| Compound | System | Method | Remark | Net Ir growth per cycle (200 °C) [atoms/nm²] | Net Ir growth per cycle (300 °C) [atoms/nm²] | Net Ir growth per cycle (400 °C) [atoms/nm²] |
|---|---|---|---|---|---|---|
| thermal Ir ALD on Ir(100) with CpIr(butadiene) as the precursor and O2 as the co-reactant | doses: 10 Pa for 2 s then 100 Pa for 10 s, with 5 s purges | a mean-field microkinetic model on r²SCAN+rVV10//rev-vdW-DF2 (worse than guessing on published processes) | this model missed its lab check; depends on steps whose barriers are unknown; the model has no sink for the precursor's carbon, so any that stays limits growth; self-limited growth | 2.1 | 2.2 | 2.2 |